DFT results

Task: estimate the LDA (VWN) result for rhombohedral Ga2MgO4 [R3m, rhombohedral].
Answer: theoretical Eg (direct) 2.572 eV